Computed values

compound  case  theory  remark  emission width at 0 K (hole capture at charge -2) [eV]
monoclinic hafnia  Si–W defect pair (Si_Hf–W_Hf), net spin 1 μB at charge -1 and 2 μB at charge -2, in a metastable form at charge -1  DFT (r2SCAN)  may be a broken-symmetry spin state; the host also self-traps holes; such values missed their lab check  0.48